{"compound": "amorphous InGaZnO4", "system": "Ga atom (bonded to 4 O; 2.57 Å from the defect) at interstitial H (charge +1; as a hydroxyl; nearest metals In at 2.5 Å, Ga at 2.6 Å, Ga at 2.7 Å, Zn at 2.7 Å and In at 3.0 Å)", "method": "LAK on r2SCAN geometries", "remark": "such values missed their lab check; a learned potential made the glass", "⁷¹Ga NMR quadrupolar coupling parameter C_Q [MHz]": -18.4}